Calculated properties

Calculations on tetragonal Gd2ScInO (P4/mmm, No. 123) with HSE06 (remark: not the ground state) yield a density of states N(E) averaged over approximately E_F ± 0.2 eV of 0.231 states/eV per atom, a spin polarization around the Fermi energy of -4.84 % and a largest local spin magnetic moment μ_spin of 7.103 μ_B.
With PBEsol, we obtain for orthorhombic MgScInZn (Pmmm, No. 47) a density of states N(E) averaged over approximately E_F ± 0.2 eV of 0.495 states/eV per atom, an average Fermi velocity of 6.230 10⁵ m/s, a Voigt–Reuss–Hill shear modulus of 33.34 GPa, a Young's modulus (Voigt–Reuss–Hill average) of 85.73 GPa, a Drude ħω_p (rms average over x, y and z) of 5.407 eV and a ρ × λ (directional average) of 11.60 10⁻¹⁶ Ω m².
With PBEsol, we obtain for rhombohedral TaPt (R-3m, No. 166) a density of states N(E) averaged over approximately E_F ± 0.2 eV of 0.710 states/eV per atom, an average Fermi velocity of 5.832 10⁵ m/s, a Voigt–Reuss–Hill shear modulus of 101.3 GPa, a Young's modulus (Voigt–Reuss–Hill average) of 268.1 GPa, a Drude ħω_p (rms average over x, y and z) of 6.924 eV and a Drude ħω_p (ab-plane component) of 7.655 eV.
Calculations on TaRh2Zn (Fm-3m) with PBEsol yield a density of states N(E) averaged over approximately E_F ± 0.2 eV of 0.730 states/eV per atom, an average Fermi velocity of 2.985 10⁵ m/s, a Drude ħω_p (rms average over x, y and z) of 3.747 eV and a ρ × λ (directional average) of 12.43 10⁻¹⁶ Ω m².
Calculations on rhombohedral BaPd2Au (R-3m, No. 166) with BEEF-vdW yield a density of states N(E) averaged over approximately E_F ± 0.2 eV of 0.355 states/eV per atom and an average Fermi velocity of 7.864 10⁵ m/s.
With PBEsol, we obtain for rhombohedral Y2CrN (R-3m, No. 166) ((0001) biaxial strain, ε_∥ = +3%, ε_⊥ = 0) a density of states N(E) averaged over approximately E_F ± 0.2 eV of 0.811 states/eV per atom, an average Fermi velocity of 2.482 10⁵ m/s, a spin polarization around the Fermi energy of 9.19 %, a largest local spin magnetic moment μ_spin of 3.729 μ_B, an energy difference ΔE with respect to the unstrained lattice of 20.01 meV/atom and a mean in-plane normal stress in the tension-positive convention of 5.439 GPa.
Calculations on cubic LiMoOsAl (F-43m, No. 216) ((001) biaxial strain, ε_∥ = +2.4%, ε_⊥ = 0) with r2SCAN+SOC yield a density of states N(E) averaged over approximately E_F ± 0.2 eV of 0.108 states/eV per atom, an energy difference ΔE with respect to the unstrained lattice of 20.64 meV/atom and a mean in-plane normal stress in the tension-positive convention of 9.498 GPa.
Calculations on CoPdAu2In (P3m1) with SCAN (remark: not the ground state) yield a density of states N(E) averaged over approximately E_F ± 0.2 eV of 0.452 states/eV per atom, a spin polarization around the Fermi energy of -23.29 % and a largest local spin magnetic moment μ_spin of 2.056 μ_B.
Calculations on tetragonal Sc2RuNi (P4/mmm, No. 123) with HSEsol yield a density of states N(E) averaged over approximately E_F ± 0.2 eV of 0.253 states/eV per atom and an average Fermi velocity of 5.095 10⁵ m/s.
Calculations on trigonal PbGe2Si5 (P3m1, No. 156) with PBEsol yield a density of states N(E) averaged over approximately E_F ± 0.2 eV of 0.214 states/eV per atom, a Voigt–Reuss–Hill shear modulus of 31.57 GPa, a Young's modulus (Voigt–Reuss–Hill average) of 82.64 GPa, an elastic modulus C11 of 116.2 GPa, an elastic modulus C12 of 55.72 GPa and an elastic modulus C13 of 44.65 GPa.
Calculations on BaMgGa (P4/nmm) with AM05 yield a density of states N(E) averaged over approximately E_F ± 0.2 eV of 0.757 states/eV per atom.
Calculations on tetragonal TiCo2Pt (P4/mmm, No. 123) (-1.5% isotropic strain within the (001) plane) with PBEsol+SOC yield a density of states N(E) averaged over approximately E_F ± 0.2 eV of 0.880 states/eV per atom, a largest local spin magnetic moment μ_spin of 1.082 μ_B and a maximum magnitude of the site-projected orbital moment of 0.066 μ_B.
With AM05, we obtain for orthorhombic AgAuO2 (Cmcm, No. 63) (lattice parameters set to NaAuO2 values) a density of states N(E) averaged over approximately E_F ± 0.2 eV of 0.070 states/eV per atom.
With r2SCAN, we obtain for trigonal Ge3C (P3m1, No. 156) a density of states N(E) averaged over approximately E_F ± 0.2 eV of 0.242 states/eV per atom.
Calculations on MoFeIr2 (I-4m2) with HSE06 yield a density of states N(E) averaged over approximately E_F ± 0.2 eV of 0.544 states/eV per atom and an average Fermi velocity of 4.649 10⁵ m/s.
With rev-vdW-DF2, we obtain for hexagonal AgTi4SnC2 (P-6m2, No. 187) (lattice parameters set to MgTi4SnC2 values) a density of states N(E) averaged over approximately E_F ± 0.2 eV of 0.641 states/eV per atom.